First-principles data

formula & space group & case & functional & result \\
\hline
VGe2As & - & 2D form & r2SCAN+rVV10 & D(E) averaged from about 0.2 eV below to about 0.2 eV above E_F 0.378 states/eV per atom \\
LiMnF3 & R-3 & - & B3LYP & magnetic moment 0.00 μB per atom \\